DFT results

compound	symmetry	case	functional	remark	result
excess oxygen atom in a-Ti37Al27C36	-	in one cell, at the most stable site, with nearby atoms Al 1.78, Al 1.79, Ti 1.99 Å away	r2SCAN	a learned potential made the glass	partial charge on oxygen from Bader analysis -1.65 e; partial atomic volume Ω_O (rough estimate) 8.2 Å^3; maximum atomic displacement in the host (occurring for Al) 0.47 Å
solid W(C3H5N)(MeCN)Cl4 (C3H5N has SMILES C=CC[N-2])	-	molecular crystal, space group P21, 2 formula units per primitive cell, an ordered model of a disordered crystal	rev-vdW-DF2	-	mean bond length ⟨d(W–Cl)⟩ 2.350 Å; mean bond length ⟨d(W–N)⟩ 2.016 Å; shortest Cl···H contact between neighbouring molecules 2.66 Å; shortest Cl···C contact between neighbouring molecules 3.42 Å; shortest C···H contact between neighbouring molecules 2.87 Å; shortest W···C contact between neighbouring molecules 4.39 Å
the aqueous oxidation of the Ge-H bond of GeH(SiH3)(OH)-H (a cluster model of SiGe) by HO2⁻	-	3 further explicit waters, etchant at 1 mol/L, multistep oxidation	ωB97M-V/SMD//B3LYP-D4	this method missed its lab check	Gibbs energy change ΔG for forming the prereaction complex from the separated reactants at 25 °C 13.9 kJ mol⁻¹; free energy ΔG of the reaction intermediate referenced to infinitely separated reactants (adduct, 25 °C) 16.7 kJ mol⁻¹; Gibbs free energy change from the separated reactants to the product complex at 25 °C -364.0 kJ mol⁻¹
gallium(III) nitride	-	F_N–F_N, in its lowest form at each charge	DD-r²SCAN	the pair may not be bound; not checked against measurements	algebraically smallest eigenvalue of P_ij, the elastic dipole tensor, in the +4 charge state with E_F at the valence-band edge (positive if the crystal expands) 10.5 eV; second-largest principal value of the elastic dipole tensor P_ij at q = +4 with the Fermi level at the valence band edge (positive sign for expansion) 24.1 eV; P_1 in the +4 charge state for E_F = E_v (elastic dipole principal values ordered P_1 ≥ P_2 ≥ P_3, positive for dilatation of the crystal) 25.7 eV
reduced-density amorphous InGaZnO4 (ρ = 5.24 g cm⁻³)	-	In atom (neighbours O at 2.06, 2.07, 2.21 and 2.45 Å; H at 1.90 Å; nearest metal Zn at 2.80 Å; 1.9 Å from the defect) at an O vacancy holding one H (charge 0; as H on metal; the missing O was bonded to 1 In and 2 Zn; nearest metals Zn at 1.9 Å, In at 2.4 Å, Zn at 2.9 Å, Ga at 3.1 Å and Ga at 3.4 Å)	LAK on r²SCAN geometries	a learned potential made the glass; the structure isn't a minimum in HSE06; this form is never the stable one in HSE06	s-channel spin population in the atom's projector augmented-wave sphere 0.012 electrons; p contribution to the atom's net spin in its projector augmented-wave (PAW) sphere 0.014 electrons; d-orbital spin population in the atom's PAW sphere 0.002 electrons
Ga-Zn-O in the amorphous phase (Ga:Zn at. ratio 5:1)	-	O atom (bonded to 3 Ga; 3.97 Å from the defect) at interstitial H (charge -1; as H on metal; nearest metals Ga at 1.6 Å, Ga at 2.1 Å, Ga at 3.0 Å, Ga at 3.1 Å and Zn at 3.3 Å)	r2SCAN	such values missed their lab check; a learned potential made the glass; usually not the lowest form at this charge; includes a lasting rearrangement of the glass	¹⁷O quadrupole coupling constant (C_Q) 3.21 MHz; η_Q 0.32
In-Zn-O in the amorphous phase (In:Zn at. ratio 1:2)	-	In atom (bonded to 6 O; 2.55 Å from the defect) at interstitial H (charge -1; as a hydroxyl; nearest metals Zn at 2.4 Å, Zn at 2.5 Å, In at 2.6 Å, In at 2.6 Å and In at 2.8 Å)	r2SCAN	such values missed their lab check, which had only other elements; a learned potential made the glass; it may ionize in a larger cell; metals trap two of the electrons, and in HSE06 such forms are almost never as stable as charge +1; includes a lasting rearrangement of the glass	¹¹⁵In NQCC (C_Q) -137 MHz; η_Q 0.78
Cl adlayer on MnP-structured RhSi(011), Si-terminated, indexed in the b < a < c axis setting	-	1.58 nm² cell	rev-vdW-DF2	not checked against measurements; the surface itself rearranges; at best metastable in rev-vdW-DF2; may be far too high, as forms that rebuild the surface were set aside	mean energy of formation per adsorbate from Cl2(g) at 10.7 per nm² -1.64 eV; mean energy of formation per adsorbate from Cl2(g) at 11.4 per nm² -1.45 eV
otherwise H-covered Si(001)-2×1, with one Ge atom in the nearest like top site that isn't bonded to the site	-	reaction Si2H6(g) → SiH3* + SiH3* (dissociative adsorption) at the two atoms of one dimer (bare Si and bare Si), 2.36 nm² cell	transition-state theory on HSE06-D3(BJ)//r²SCAN+rVV10 with a ωB97M-V cluster correction	r2SCAN+rVV10 missed its lab check on barriers	decadic logarithm of the rate per available site in 1/s, from the gas phase over the barrier, at 1 Torr and 400 °C 2.0; decadic logarithm of the rate per available site in 1/s, from the gas phase over the barrier, at 1 Torr and 600 °C 1.9; decadic logarithm of the rate per available site in 1/s, from the gas phase over the barrier, at 1 Torr and 800 °C 2.0; decadic logarithm of the rate per available site in 1/s, from the gas phase over the barrier, at 1 Torr and 1000 °C 2.0; log10 of the rate constant in s⁻¹ from the adsorbed state at 400 °C 8.9; log10 of the rate constant in s⁻¹ from the adsorbed state at 600 °C 9.6
β-Ga2O3	C2/m	F on O's site next to a vacancy of Ga, charge +1, spin 3/2, on the Ga site with 4 O at a mean 1.84 Å and the O site with 3 Ga at a mean 1.91 Å, about Cs symmetry, nucleus: Ga with 6 O at 1.91 to 2.06 Å, 3.42 Å from the atom with the most spin, mean of 2 alike	DD-PBE0 on HSE06 geometries	the ground state is unsure; the isotropic part lacks core polarization	⁶⁹Ga isotropic hyperfine coupling -30.5 MHz; ⁶⁹Ga anisotropic hyperfine parameter b (A∥ = a + 2b) 0.51 MHz
ruthenium monoaluminide	Pm-3m	point defect Pd_Ru	RPBE	not checked against measurements	defect formation energy relative to the lowest-energy Pd site at the Ru-rich limit where a native defect becomes spontaneous 0.00 eV; defect formation energy relative to the lowest-energy Pd site at the Al-rich limit where a native defect becomes spontaneous 0.00 eV; relative formation energy of Pd (most stable site = 0) at chemical potentials midway between the two limits 0.00 eV
monoclinic HfO2(010) between Mo(110) electrodes	-	mean line of the regular Hf atoms 3 to 5.5 Å from the metal in the monoclinic HfO2(010) in a stack	PBEsol on r²SCAN geometries	one small model of the interface; the frozen core made Hf's shifts 21% too large in test molecules	SD of the initial-state Hf 4f CLS over atomic sites 0.03 eV
non-crystalline Ta2O5 with 4.7 surface OH groups per square nanometer	-	reaction [C2H3O2]* + HfCl4 → Cl* + [C2H3O2]HfCl3* at a full inhibitor layer of acetic acid (bound by AcOH + OH* → C2H3O2* + H2O; 3.9 per nm²), less one molecule per cell,, 1.27 nm² cell, gas at 10 Pa	transition-state theory on optB88-vdW//r²SCAN+rVV10	not checked against measurements; from a constrained structure, not a true saddle; one patch of a glass that a learned potential made; the slab has a lower form; with estimated vibrations	log10 of the rate constant from the adsorbed state in s⁻¹ at 250 °C 10.6
4H-carborundum	-	point defect Cd_Si, on the hexagonal site of Si, net spin 3 μB at charge +1 and 2 μB at charge 0	DD-r²SCAN	such values missed their lab check	emission linewidth at 0 K for electron capture by the +1 charge state 0.35 eV
bare Ru(0001)	-	reaction HfCl4 → HfCl3* + Cl* at a full inhibitor layer of 2,2,6,6-tetramethyl-3,5-heptanedione (enol) (bound by Hthd → C11H19O2* + ½ H2; 1.9 per nm²), 1.57 nm² cell, gas at 10 Pa	transition-state theory on optB88-vdW//r²SCAN+rVV10	not checked against measurements; a higher saddle may lie on the way; other bonds change too; the inhibitors move aside, over an unknown barrier; with estimated vibrations	log10 of the backward rate constant (s⁻¹) at 250 °C 5.2; log10 γ (γ = reaction probability per collision) at 250 °C 0.0
wurtzite CoO(0001) with 5.7 bridging OH per nm² (a model of native cobalt oxide)	-	inhibitor layer of butylphosphonic acid (bound by BuPO3H2 → PC4H10O3* + H*), 1.40 nm² cell, 0.7 molecules per nm²	r²SCAN+rVV10	some protons have moved	average O-Co bond length to the surface 2.00 Å; average Bader charge on each molecule's largest adsorbed fragment -1.48 e; μ_cell(inhibited) − μ_cell(uninhibited), positive for the positive end outward 0.14 e Å
wurtzite GaN with Sb on 25% of the cation sites	-	stress-free, one quasi-random Ga36Sb12N48 cell, uniform polarization reversal through the layered hexagonal structure	r²SCAN+rVV10	an electronic state is unsure	cell volume per cation at the saddle point 25.63 Å^3; c/a ratio at the transition state 1.351; calculated energy gap (at the transition state) 0.60 eV
antipolar Pbca-ZrO2 with 6.25% of the host cations replaced by germanium	-	clamped to the polar phase's (111) plane at +1% biaxial strain, in its own lowest orientation, one quasi-random Zr30Ge2O64 cell	r²SCAN+rVV10	-	effective coordination number of Ge 5.3; average bond length l_av of Ge 1.918 Å; effective coordination number of Zr 6.8; average bond length l_av of Zr 2.156 Å; effective coordination number of O 3.3; average bond length l_av of O 2.134 Å
aqueous cleavage of the Si-Br bond of Si(SiH3)3-Br (a cluster model of silicon after a halogen's etch) by HO2⁻ (keeping its O-O bond)	-	3 further explicit waters, etchant at 1 mol/L, associative path	PBE0-D3(BJ)/SMD//B3LYP-D4	this method missed its lab check; the change with temperature is unreliable; rough, as its top isn't a saddle	log10 of the per-bond transition state theory rate in s⁻¹ at 80 °C in 1 M etchant 6.2
reaction MoOCl4(g) + 2 HCHO(g) → Mo(s) + CO2(g) + CO(g) + 4 HCl(g)	-	-	ωB97M(2) with measured sublimation enthalpies	the same calculation in ωB97M-V missed its lab check	reaction enthalpy ΔH at T = 298 K -0.86 eV
charge-compensated La/Ti co-doped polar orthorhombic ZrO2 (Pca2_1) with La on 12.5% and Ti on 6.25% of cation sites and vacancies on 3.12% of O sites	-	stress-free, one quasi-random Zr26La4Ti2O62 cell	HSE06	not checked against measurements; the polar phase is strongly distorted	calculated energy gap (counting any defect levels) 4.63 eV
surface reaction [Cu(P(CH3)3)(acac)]_ad → [Cu(acac)]_ad + [P(CH3)3]_ad on the (111) facet of Cu	-	acac: acetylacetonate	r²SCAN+rVV10//rev-vdW-DF2	the same calculation in rev-vdW-DF2 missed its lab check	activation energy (E_a) relative to the adsorbed reactant state 0.32 eV; E_a,app (from the gas-phase reactant) -2.02 eV
aqueous Si-O scission with H2O2 as the etching species (no O-O cleavage, Si(OH)F2-OSiH3 cluster for SiO2)	-	3 further explicit waters, etchant at 1 mol/L, associative path	ωB97M-V/SMD//B3LYP-D4	this method missed its lab check; the change with temperature is unreliable	Gibbs energy of activation at 80 °C taken as the largest increase from the reactants or any preceding minimum 79.0 kJ mol⁻¹; log10 of the per-bond transition state theory rate in s⁻¹ at 80 °C in 1 M etchant 1.2
reaction chd* → cyclo[CH2CHCHCHCHCH]* + H* on Si-terminated Mo5Si3(110)	-	chd: 1,3-cyclohexadiene	rev-vdW-DF2	not checked against measurements	reaction energy E_rxn, non-interacting separate adsorbates 0.16 eV
AuAl	P21/m	randomly placed Au atoms on Al sites, 6.0 per 100 lattice sites, or 12% of the Al sites	PBEsol	the perfect host distorts too; a cell changed shape, which a film might not allow	typical nearest-neighbour Al–Al separation 2.91 Å; typical d_NN(Al→Au) 2.57 Å; typical nearest-neighbour Au–Au separation 2.83 Å
tetragonal PbTiO3	P4mm	P on O's site, on the 1b site with 1 Ti neighbours at a mean 1.76 Å	HSE06	a lower state may be missing; not checked against measurements	highest stable defect charge state 7 e
amorphous multicomponent oxide with In, Ga and Zn cations in a mole ratio of 4:1:1	-	O atom (bonded to 3 In and 1 Zn; 2.89 Å from the defect) at interstitial H (charge -1; as H on metal; nearest metals Zn at 1.7 Å, In at 2.3 Å, In at 2.4 Å, In at 2.5 Å and In at 3.0 Å)	LAK on r²SCAN geometries	such values missed their lab check; a learned potential made the glass; usually not the lowest form at this charge; includes a lasting rearrangement of the glass	¹⁷O quadrupole coupling constant (C_Q) 2.33 MHz
the gas-phase dissociative electron attachment e⁻ + nPrCOOH → CH3CH2CH2CO⁻ + OH	-	parent molecule: butyric acid	PBE0-D3(BJ)//ωB97X-D3(BJ)	not checked against measurements	thermodynamic threshold (T = 0 K) 4.33 eV
reaction AlH2(CH3CH(CH3)O)* → AlH2* + CH3CH(CH3)O* on Al-terminated γ-TiAl(110)	-	-	harmonic transition-state theory on r²SCAN+rVV10//rev-vdW-DF2	the same calculation in rev-vdW-DF2 missed its lab check on barriers; the slab's lower magnetic state isn't used	log10 k_fwd (s⁻¹) at 200 °C 6.3; log10 k_fwd (s⁻¹) at 300 °C 7.4; log10 k_fwd (s⁻¹) at 400 °C 8.2; log10(k_rev/s⁻¹) at 300 °C, per site at unit coverages 10.1; log10 of the fraction of gas-phase collisions with the surface that lead to reaction at 300 °C 0.0
monoclinic arsenic(III) selenide	P21/c	point defect P_Se, on the 4e site with 2 As neighbours at a mean 2.41 Å	r²SCAN+rVV10	-	net atomic charge of P from Bader analysis, defect charge state +1 0.03 e; net atomic charge of P from Bader analysis, defect charge state 0 -0.14 e; net atomic charge of P from Bader analysis, defect charge state -1 -0.29 e
a Ga dangling bond (backed by two As and one O) near the interface of Al2O3 on Ga-terminated GaAs(001)	-	0.5 Å into the GaAs from interface 2, the lower cation-terminated (001) face of GaAs against Al2O3	HSE06	one site in one model; this method failed its lab check on Si and SiC	E_t − E_v (+1/0), GaAs 0.86 eV; E_t − E_v (0/-1), GaAs 1.05 eV
amorphous multicomponent oxide with In, Ga and Zn cations in a mole ratio of 1:4:1	-	Zn atom (bonded to 4 O; 3.95 Å from the defect) at an O vacancy holding one H (charge -1; as H on metal; the missing O was bonded to 3 Ga; nearest metals Ga at 1.5 Å, Ga at 1.6 Å, Ga at 2.1 Å, Ga at 2.7 Å and Ga at 3.4 Å)	r2SCAN	not checked against measurements; a learned potential made the glass; metals trap two of the electrons, and in HSE06 such forms are almost never as stable as charge +1; without the cell's charged background, about 0.2 eV higher per unit of positive charge; with the core hole its sign may differ	initial-state ΔBE(Zn 1s) vs. the Zn mean in the defect-free film -0.24 eV; ΔE_B(Zn 1s, initial state) with respect to the same site in the defect-free cell 0.02 eV